[r2SCAN+rVV10 with HSE06 band edges] cubic BaSnO3(110)/hexagonal AgAlO2(10-10) interface: valence band offset E_v(BaSnO3) − E_v(AgAlO2) = -1.85 eV, conduction band offset E_c(BaSnO3) − E_c(AgAlO2) = -2.14 eV
[r2SCAN+rVV10 with HSE06 band edges] Ni(001) bonded to rutile-type TiO2(101): Schottky barrier height for electrons = 0.623 eV; vs measured: Ni on TiO2 (rutile): Schottky barrier for electrons 1.1 eV (film, 298 K, effective barrier, thermally grown oxide on Ti, current-voltage)
[r2SCAN+rVV10 with HSE06 band edges] cubic NaI(100)/cubic ScAuSn(100) interface: valence band offset E_v(NaI) − E_v(ScAuSn) = -3.63 eV, conduction band offset E_c(NaI) − E_c(ScAuSn) = 0.678 eV
[r2SCAN meta-GGA] Ti3VC4 (space group R-3m): density = 5.14 g/cm³, signed distance to the hull of all other phases (positive above) = 12 meV atom⁻¹, E_coh = 7.02 eV atom⁻¹, DOS at E_F = 0.29 per eV per atom
[r2SCAN+rVV10 with HSE06 band edges] Fm-3m NaCl(110) on I4/mmm Bi2O2Se(112), fit 3: valence band offset E_v(NaCl) − E_v(Bi2O2Se) = -1.98 eV, conduction band offset E_c(NaCl) − E_c(Bi2O2Se) = 3.76 eV
[r2SCAN+rVV10 with HSE06 band edges] I4/mmm In(101) on R-3m CuAlO2(11-20), fit 3 (remark: this method failed a lab check: a barrier's change between two metals on one substrate): Schottky barrier height for electrons = 1.67 eV, Schottky barrier height for holes = 1.83 eV
[r2SCAN meta-GGA] Zr2Ta2GaB6 (space group P3m1), (10-13) surface: surface energy = 2.5 J/m^2
[r2SCAN+rVV10] hexagonal MnTe(0001) with a cubic PbF2(111) overlayer: W_sep = 0.515 J/m^2, shortest interfacial contact distance = 2.05 Å, interfacial dipole shift = -1.93 eV